Simulation summary

| Formula | System | Method | Remark | Total electron-impact ionization cross section at 10 eV [Å²] | Total electron-impact ionization cross section at 12 eV [Å²] | Total electron-impact ionization cross section at 15 eV [Å²] | Total electron-impact ionization cross section at 20 eV [Å²] | Total electron-impact ionization cross section at 30 eV [Å²] | Total electron-impact ionization cross section at 50 eV [Å²] |
|---|---|---|---|---|---|---|---|---|---|
| gaseous CoMe(CO)4 | name: tetracarbonyl(methyl)cobalt | binary-encounter-Bethe (BEB) theory on G0W0 levels//ωB97X-D3(BJ) | not checked against measurements | 0.228 | 0.800 | 1.76 | 4.85 | 10.6 | 16.2 |
| gaseous WHCl4 | name: tetrachlorohydridotungsten | binary-encounter-Bethe (BEB) theory on G0W0 levels//ωB97X-D3(BJ) | not checked against measurements | 0.132 | 0.478 | 2.73 | 7.63 | 13.8 | 18.4 |
| gaseous SbH2(OMe) | name: dihydrido(methoxo)antimony | binary-encounter-Bethe (BEB) theory on G0W0 levels//ωB97X-D3(BJ) | not checked against measurements | 0.000743 | 0.587 | 1.89 | 4.29 | 7.55 | 9.91 |
| gaseous MoBr2(CO) | name: dibromo(carbonyl)molybdenum | binary-encounter-Bethe (BEB) theory on G0W0 levels//ωB97X-D3(BJ) | not checked against measurements | 0.244 | 1.48 | 4.36 | 8.31 | 13.3 | 16.7 |
| gaseous Rh(CO)3(NO) | name: tricarbonyl(nitrosyl)rhodium | binary-encounter-Bethe (BEB) theory on G0W0 levels//ωB97X-D3(BJ) | not checked against measurements | 0.365 | 1.24 | 2.55 | 5.55 | 11.0 | 16.0 |
| gaseous MoO2Cl | name: chlorodioxomolybdenum | binary-encounter-Bethe (BEB) theory on G0W0 levels//ωB97X-D3(BJ) | not checked against measurements | 0.0149 | 0.128 | 1.08 | 3.49 | 6.75 | 9.64 |
| gaseous FeBr2(CO)2 | name: dibromodicarbonyliron | binary-encounter-Bethe (BEB) theory on G0W0 levels//ωB97X-D3(BJ) | not checked against measurements | 0.0253 | 1.16 | 3.42 | 6.78 | 11.9 | 16.2 |
| gaseous GaH(NH2)2 | name: diamidohydridogallium | binary-encounter-Bethe (BEB) theory on G0W0 levels//ωB97X-D3(BJ) | not checked against measurements | 0.0913 | 0.589 | 1.65 | 3.55 | 6.22 | 8.52 |
| gaseous CoF(CO)2 | name: dicarbonylfluorocobalt | binary-encounter-Bethe (BEB) theory on G0W0 levels//ωB97X-D3(BJ) | not checked against measurements | 0.0712 | 0.347 | 1.04 | 2.66 | 5.83 | 9.09 |
| gaseous Hf(tBu)Cl3 | name: (tert-butyl)trichlorohafnium | binary-encounter-Bethe (BEB) theory on G0W0 levels//ωB97X-D3(BJ) | not checked against measurements | 0.120 | 0.448 | 3.47 | 9.83 | 18.3 | 24.9 |
| gaseous AlMe2(NiPr2) | name: (diisopropylamido)dimethylaluminium | binary-encounter-Bethe (BEB) theory on G0W0 levels//ωB97X-D3(BJ) | not checked against measurements | 0.333 | 1.16 | 4.26 | 11.3 | 21.2 | 28.8 |
| gaseous GaCl2(NMe2) | name: dichloro(dimethylamido)gallium | binary-encounter-Bethe (BEB) theory on G0W0 levels//ωB97X-D3(BJ) | not checked against measurements | 0.116 | 0.444 | 2.34 | 6.38 | 12.0 | 16.5 |
| gaseous WOS | name: oxosulfidotungsten | binary-encounter-Bethe (BEB) theory on G0W0 levels//ωB97X-D3(BJ) | not checked against measurements; a ground state's spin is unsure; spin-contaminated | 0.288 | 1.12 | 2.88 | 5.46 | 8.59 | 10.7 |
| gaseous Co(EtCp)H | name: (ethylcyclopentadienyl)hydridocobalt | binary-encounter-Bethe (BEB) theory on G0W0 levels//ωB97X-D3(BJ) | not checked against measurements | 0.426 | 1.31 | 3.41 | 7.65 | 14.0 | 19.5 |
| gaseous YCp2Br | name: bromobis(cyclopentadienyl)yttrium | binary-encounter-Bethe (BEB) theory on G0W0 levels//ωB97X-D3(BJ) | not checked against measurements | 0.802 | 3.30 | 7.53 | 14.7 | 24.5 | 31.9 |
| gaseous Sn(SH)3 | name: tris(sulfanyl)tin | binary-encounter-Bethe (BEB) theory on G0W0 levels//ωB97X-D3(BJ) | not checked against measurements | 0.296 | 1.76 | 4.62 | 9.06 | 14.3 | 17.3 |